Computed values

formula & case & functional & Eckart κ(T) for the highest transition state at T = 100 °C & Eckart κ(T) for the highest transition state at T = 200 °C & Eckart κ(T) for the highest transition state at T = 300 °C & Eckart κ(T) for the highest transition state at T = 400 °C \\
\hline
vapor-phase ligand metathesis of SiHCl$_3$ with Ga(CH$_3$)$_3$ giving SiHCl$_2$CH$_3$ and Ga(CH$_3$)$_2$Cl & - & ωB97M-V//ωB97X-D3(BJ) & 1 & 1 & 1 & 1 \\
the gas-phase ligand exchange Mo(N(CH3)2)4 + Al(CH3)3 → Mo(N(CH3)2)3(CH3) + Al(N(CH3)2)(CH3)2 & - & ωB97M-V//ωB97X-D3(BJ) & 1 & 1 & 1 & 1 \\
vapor-phase ligand metathesis of VCl$_4$ with SiH$_2$I$_2$ giving VCl$_3$I and SiH$_2$ClI & - & ωB97M-V//ωB97X-D3(BJ) & 1 & 1 & 1 & 1 \\
the gas-phase ligand exchange Mo(CH2CHCH2)4 + SiH3N(CH3)2 → Mo(CH2CHCH2)3(N(CH3)2) + SiH3CH2CHCH2 & - & ωB97M-V//ωB97X-D3(BJ) & 1 & 1 & 1 & 1 \\
gas-phase ligand exchange Rh(EtCp)(CO)2 + AlCl3 → RhCl(CO)2 + Al(EtCp)Cl2 & - & ωB97M-V//ωB97X-D3(BJ) & 1 & 1 & 1 & 1 \\
the gas-phase ligand exchange Ir(acac)(CO)2 + TiCl4 → IrCl(CO)2 + Ti(acac)Cl3 & acac: acetylacetonate & ωB97M-V//ωB97X-D3(BJ) & 1 & 1 & 1 & 1 \\
the gas-phase protolysis SiCl(CH3)3 + CH3C(O)OH → SiCl(CH3)2(OC(CH3)(O)) + CH4 & - & ωB97M-V//ωB97X-D3(BJ) & 2.5 & 1.7 & 1.4 & 1.3 \\